{"compound": "CaIrAl2", "space_group": "No. 63", "method": "r2SCAN meta-GGA", "elastic constant (C11) [GPa]": 161, "elastic constant (C12) [GPa]": 14.5, "elastic constant (C13) [GPa]": 66.3, "elastic constant (C22) [GPa]": 89.3, "elastic constant (C23) [GPa]": 29.6, "elastic constant (C33) [GPa]": 130}
{"compound": "LaPd2Au3", "space_group": "Imm2", "method": "r2SCAN meta-GGA", "remark": "metallic, and in good metals electrons carry most of the heat", "bulk over shear modulus": 3.01, "longitudinal sound speed [km/s]": 3.71, "transverse sound speed [km/s]": 1.78, "mean sound speed [km/s]": 2.00, "Debye temperature [K]": 222, "minimum lattice thermal conductivity [W/(m K)]": 0.56}
{"compound": "ScAuAl", "space_group": "No. 62", "method": "r2SCAN meta-GGA", "mean Bader charge (Sc) [e]": 1.62, "mean Bader charge (Au) [e]": -3.11, "mean Bader charge (Al) [e]": 1.49}
{"compound": "C12H13Br2OP", "space_group": "No. 9", "method": "r2SCAN+SOC", "valence spin splitting [meV]": 29, "valence spin splitting coefficient α [eV Å]": 0.16, "conduction spin splitting [meV]": 5}
{"compound": "Ba3SrMg2Te2O12", "space_group": "No. 160", "method": "r2SCAN meta-GGA", "electrons per atom (filled shells, Ba 5p)": 5.9, "band centre from the valence band top (filled shells, Ba 5p) [eV]": -10.12, "electrons per atom (filled shells, Te 5s)": 0.7, "band centre from the valence band top (filled shells, Te 5s) [eV]": -9.13, "electrons per atom (filled shells, Te 5p)": 1.2, "band centre from the valence band top (filled shells, Te 5p) [eV]": -5.14}
{"compound": "K3NaAg2Sb2", "space_group": "No. 6", "method": "r2SCAN+rVV10", "energy of formation [eV/atom]": -0.5}
{"compound": "Cs2Y2ZrS6", "space_group": "No. 12", "method": "r2SCAN+rVV10", "mean Bader charge (Cs) [e]": 0.82, "mean Bader charge (Y) [e]": 2.03, "mean Bader charge (Zr) [e]": 2.24, "mean Bader charge (S) [e]": -1.32}
{"compound": "TaVAl", "space_group": "No. 38", "method": "r2SCAN meta-GGA", "bulk modulus [GPa]": 174}